| formula | space group | case | functional | remark | result |
|---|---|---|---|---|---|
| PtCu3Al4 | Im-3m, No. 229 | - | DFT (LDA) | - | ΔEf -0.41 eV per atom |
| MgZrAu | P-62m, No. 189 | - | MS0 | doubtful: it relaxed to a cell whose proportions differ from the given one's by over 8% | ΔEf -0.59 eV per atom |
| W2CrSe4Te2 | P3m1, No. 156 | - | evGW@r2SCAN | - | calculated Eg (direct) 0.751 eV |
| Zn4SSe2Te | I-42m | - | PET-MAD-S 1.6 (machine-learned potential) | - | elastic stiffness c44 39.71 GPa; Hill-averaged Poisson ratio 0.288; aggregate compressional wave velocity VP 4.352 km s⁻¹; aggregate shear-wave velocity VS 2.374 km s⁻¹; Debye temperature derived from elastic moduli 276.3 K |
| Hf4Fe3Rh | P4/mmm | - | DFT (r2SCAN) | without LO-TO splitting | ω_max(Γ) 233 1/cm |
| MoAl2 | I4/mmm, No. 139 | in the unit cell of CoAl2 | MS-B86bl | - | density of electronic states g(E) within roughly 0.2 eV on either side of the Fermi level 0.808 states/eV per atom; mean carrier speed at the Fermi energy 3.368 10⁵ m/s |
| vacancy-ordered double perovskite Rb2PtCl6 | Fm-3m | +1% biaxial strain in the (001) plane, other dimensions held | CHGNet 0.3.0 (machine-learned potential) | - | E_strained − E_unstrained 0.523 meV atom⁻¹; mean in-plane stress σ∥ (positive = tensile) 0.281 GPa |
| HfZrIr2Co2In2 | P-4m2 | - | DFT (LDA) | - | density of electronic states g(E) within roughly 0.2 eV on either side of the Fermi level 0.602 states/eV per atom; spin polarisation in the vicinity of the Fermi level 5.32 %; Hill shear modulus 57.82 GPa; E_Hill 158.4 GPa; elastic stiffness c11 304.4 GPa; elastic stiffness c12 110.5 GPa |
| C4H4Cl2 | P-1, No. 2 | - | HSE06+D3 | - | average volume per atom 13.9 A^3/atom |
| Li7Ni2 | P-31m | on the lattice of Li7Au2 | hybrid DFT (HSE06) | - | calculated bandgap 0.00 eV |
| MgTiCuGa | Pmmm, No. 47 | - | PET-OMat-S (machine-learned potential) | without LO-TO splitting | ω_max(Γ) 307 1/cm |
| ScIn3C3 | P6_3/mmc, No. 194 | - | HISS | - | calculated bandgap 1.59 eV |